Simulation summary

[hybrid DFT (HSE06)] Sr₂Au₂ZnSi₅ in Amm2, #38, -1% uniaxial strain along [100]: calculated Eg = 0.00 eV
[GW (G0W0@HSE06)] SiO₂ in P6₃22, #182, +2.25% shear strain between [11-20] and [1-100]: calculated Eg = 9.22 eV [observed: unstrained SiO2 (amorphous, fused silica): band gap 9.0 eV (298 K)]
[hybrid DFT (HSE06)] Ca₂ZnNiRu in Cm, #8: calculated Eg = 0.00 eV
[r²SCAN+D3(BJ)] In₄Se₃S₂ in C2/m, #12: calculated Eg = 0.00 eV